Calculated properties

When OsRuBi2O8 in #2 is calculated with DFT (r2SCAN), the formation energy is -1.23 eV/atom.